Calculated properties

formula; method; remark; result
F-43m GaN (110) on top of I-42d ZnSnSb₂ (110); r²SCAN+rVV10; -; "work of separation 1.06 J/m²; smallest cross-interface atomic separation 2.05 Å; interface dipole Δ -0.04 eV"
Pbcn W₂C (010) on top of P6₃/mmc C (0001); r²SCAN+rVV10; -; "work of separation 0.80 J/m²; smallest cross-interface atomic separation 2.48 Å; contact potential difference Φ(film) − Φ(substrate) 0.16 eV"
P3₁21 BeF₂ (10-11) on top of C2/m Sc₂Si₂O₇ (010); r²SCAN+rVV10; -; "work of separation 1.55 J/m²; smallest cross-interface atomic separation 1.58 Å; interface dipole Δ 0.35 eV"
C2/c PrNbO4(110) on R-3m LiRhO2(0001); r²SCAN+rVV10; -; "work of separation 1.93 J/m²; smallest cross-interface atomic separation 1.82 Å; interface dipole Δ 0.35 eV"
Pm-3m CsAu (110) on top of Fd-3m Ca₂Ta₂O₇ (110); r²SCAN+rVV10; -; "work of separation 0.71 J/m²; smallest cross-interface atomic separation 2.62 Å; interface dipole Δ -1.26 eV"
F-43m InAs (100) on top of I4/mcm RbN₃ (001); r²SCAN+rVV10; -; "work of separation 0.91 J/m²; smallest cross-interface atomic separation 2.33 Å; interface dipole Δ 0.47 eV"
Pnma BiCuS₂ (001) on top of I4/mmm Nd₂O₂Te (103); r²SCAN+rVV10; -; "work of separation 0.62 J/m²; smallest cross-interface atomic separation 2.06 Å; interface dipole Δ 0.68 eV"
P4₂/mnm NiF₂ (100) on top of P6₃mc BeO (11-20); r²SCAN+rVV10; -; "work of separation 1.33 J/m²; smallest cross-interface atomic separation 1.64 Å; interface dipole Δ 1.08 eV"
Pmmn CuTe (001) on top of P-6m2 LiPd (10-11); r²SCAN+rVV10; -; "work of separation 1.26 J/m²; smallest cross-interface atomic separation 2.57 Å; contact potential difference Φ(film) − Φ(substrate) 1.10 eV"
P-62m TaN (10-11) on top of P2/c GdTaO₄ (001); r²SCAN+rVV10; this method failed a lab check: work of separation; work of separation 1.95 J/m²
Pnma CoB(001) on I41md TaP(101); r²SCAN+rVV10; -; "work of separation 3.69 J/m²; smallest cross-interface atomic separation 2.05 Å; contact potential difference Φ(film) − Φ(substrate) 0.48 eV"
R-3m Sb (0001) on top of Fm-3m Ag (111); r²SCAN+rVV10; -; "work of separation 1.03 J/m²; smallest cross-interface atomic separation 2.70 Å; contact potential difference Φ(film) − Φ(substrate) -0.25 eV"
Pm-3m TiIr3(111) on P6/mmm LaZn5(0001); r²SCAN+rVV10; -; "work of separation 4.20 J/m²; smallest cross-interface atomic separation 2.58 Å; contact potential difference Φ(film) − Φ(substrate) 0.42 eV"
Pm-3m ScF₃ (110) on top of I4/mmm Na₂HgO₂ (110); r²SCAN+rVV10; -; "work of separation 0.99 J/m²; smallest cross-interface atomic separation 2.03 Å; interface dipole Δ 3.87 eV"
Hf (0001)/CaF₂ (111) stack; r²SCAN+rVV10; this method failed a lab check: a work of adhesion's change between two substrates; "work of separation 0.69 J/m²; W_adh (upper limit 2 × metal surface energy) 0.69 J/m²; Young's contact angle 133 °"
F-43m BP(110) on P-3m1 SrMg2N2(0001); r²SCAN+rVV10; -; "work of separation 0.74 J/m²; smallest cross-interface atomic separation 2.62 Å; interface dipole Δ 1.34 eV"